compound & symmetry & system & functional & remark & result \\
\hline
Pt8Ge & I4/mmm & (301) surface & DFT-r2SCAN & on (301), next to Pt & barrier to splitting gaseous CH4 in r2SCAN 0.497 eV; energy of CH4's fragments side by side in r2SCAN -0.04 eV; transition-state energy for splitting CH4 in r2SCAN 0.50 eV \\
LiLaTl (11$\bar{2}$0) & #189 & - & DFT-r2SCAN & on the LiLa2 side of (11−20), C next to La, H to La and Tl & barrier to splitting gaseous CH4 in r2SCAN 0.784 eV; barrier to splitting adsorbed CH4 in r2SCAN 0.95 eV; transition-state energy for splitting CH4 in r2SCAN 0.78 eV; energy of CH4's fragments side by side in r2SCAN -0.03 eV \\
MgZnGe (210) & #62 & - & DFT-r2SCAN & on (210), C next to Mg, H to Ge and Mg & barrier to splitting gaseous CH4 in r2SCAN 1.57 eV; barrier to splitting adsorbed CH4 in r2SCAN 1.64 eV; transition-state energy for splitting CH4 in r2SCAN 1.57 eV \\
Ta3B2 & P4/mbm & (001) surface & DFT-r2SCAN & on the TaB2 side of (001), C next to Ta, H to B and Ta & barrier to splitting gaseous CH4 in r2SCAN 0.30 eV; barrier to splitting adsorbed CH4 in r2SCAN 0.63 eV; transition-state energy for splitting CH4 in r2SCAN 0.30 eV; energy of CH4's fragments side by side in r2SCAN -0.70 eV \\